Formula; Symmetry; Case; expt.; Method; Remark; Result
PtSn3S5Se3; Pm; -; -; PBE+D3(BJ); -; hole mass (harmonic mean over directions) 0.573 m_e
MgSnO2; -; two-dimensional structure; -; LDA; doubtful: it relaxed to a cell whose proportions differ from the given one's by over 8%; hole mass (harmonic mean over directions) 1.582 m_e
SnSiO4; P2; -; -; revPBE+D3(BJ); doubtful; hole mass (harmonic mean over directions) 4.852 m_e
Li3SnC2; Imm2; -; -; GGA-PBE; doubtful: the gap is so narrow that the bands may be inverted; hole mass (harmonic mean over directions) 0.935 m_e
Hf4Sn2SiGeO16; P-4m2; -; -; r²SCAN; -; hole mass (harmonic mean over directions) 1.475 m_e
ordered Sn0.75Ge0.25O2; Pmmm; -; -; GGA-PBEsol; -; hole mass (harmonic mean over directions) 1.519 m_e
rhombohedral diindium trioxide; -; +3.6% biaxial strain in the (0001) plane; -; GGA-PBE; doubtful; hole mass (harmonic mean over directions) 2.441 m_e
TaScCl8; P2; -; -; GGA-PBE; doubtful; hole mass (harmonic mean over directions) 2.170 m_e
2H-elemental silicon; -; -; Si (phase not stated): hole mass 0.56 m_e (4.2 K); GGA-PBE; -; hole mass (harmonic mean over directions) 0.261 m_e
ordered SrZr0.5Hf0.5O3; P4/mmm; at 16 GPa; -; r²SCAN; doubtful; hole mass (harmonic mean over directions) 1.188 m_e
NbOBrI; -; sheet, +0.75% biaxial strain in its plane; -; GGA-PBEsol; doubtful; hole mass (harmonic mean over directions) 2.728 m_e
ordered SrHf0.5Ti0.5O3; I4/m; -; -; GGA-PBEsol; doubtful; hole mass (harmonic mean over directions) 1.843 m_e
ordered Sn0.5Ge0.25Si0.25O2; P2/m; +1.5% biaxial strain in the (001) plane; -; r²SCAN+D3(BJ); -; hole mass (harmonic mean over directions) 1.581 m_e
Al3ScO6; R-3; -; -; r²SCAN; doubtful; hole mass (harmonic mean over directions) 1.364 m_e
CuThNaS3; Cmcm; -; -; r²SCAN; doubtful; hole mass (harmonic mean over directions) 1.238 m_e
BiCuNF; P3m1; -; -; optB88-vdW; -; hole mass (harmonic mean over directions) 2.384 m_e
ordered Ga0.5Al0.5P; R3m; -; -; r²SCAN; -; hole mass (harmonic mean over directions) 0.285 m_e
ordered CuAl0.5Ga0.5O2; P-3m1; -; -; GGA-PBE; doubtful; hole mass (harmonic mean over directions) 4.118 m_e
WMoSe4; P-6m2; +2% biaxial strain in the (0001) plane; -; rev-vdW-DF2; -; "hole mass (harmonic mean over directions) 0.838 m_e; energy relative to the unstrained cell 10.52 meV/atom; mean in-plane stress, positive in tension 4.072 GPa"
PtHfS4; P2/m; +0.8% uniaxial strain along [001]; -; LDA; doubtful; hole mass (harmonic mean over directions) 0.588 m_e
ScTaO4 (scandium orthotantalate); P-4m2; -; -; AM05; -; hole mass (harmonic mean over directions) 1.216 m_e
ordered GeS0.25Se0.5Te0.25; Pm; -; -; rev-vdW-DF2; -; hole mass (harmonic mean over directions) 0.525 m_e
Ti2ScKO6; Amm2; -; -; GGA-PBEsol; -; hole mass (harmonic mean over directions) 1.607 m_e
ordered In0.5Ga0.5S; -; two-dimensional structure, +1% biaxial strain in its plane; -; optB86b-vdW; doubtful; hole mass (harmonic mean over directions) 3.642 m_e
Sc2InGa2N5; R-3m; -; -; LDA; -; hole mass (harmonic mean over directions) 0.744 m_e
ZrSSe; -; sheet; -; GGA-PBE; -; "hole mass (harmonic mean over directions) 0.191 m_e; mean in-plane Young's modulus of the sheet 67.19 N/m"
LiBS2 (lithium metathioborate); R3m; at 2 GPa; -; GGA-PBE; -; hole mass (harmonic mean over directions) 0.798 m_e
CsAu3PCl; P3m1; -; -; GGA-PBE; -; "hole mass (harmonic mean over directions) 0.322 m_e; shear modulus (Hill average) 3.31 GPa; Young's modulus (Hill average) 8.98 GPa; elastic constant C11 28.98 GPa; elastic constant C12 11.91 GPa"
ordered In0.75Ga0.25Se; P3m1; -1% uniaxial strain along [0001]; -; PBE+D3(BJ); doubtful: the gap is so narrow that the bands may be inverted; hole mass (harmonic mean over directions) 0.094 m_e
Mg3NCl3; Pm-3m; -; -; PW91+U; doubtful; hole mass (harmonic mean over directions) 0.644 m_e
AgTaO3 (silver tantalate); Pm-3m; +4.5% biaxial strain in the (001) plane, other dimensions held; -; LDA; -; hole mass (harmonic mean over directions) 1.605 m_e
TiGa2SrO6; P4/mmm; -; -; GGA-PBEsol; -; hole mass (harmonic mean over directions) 0.917 m_e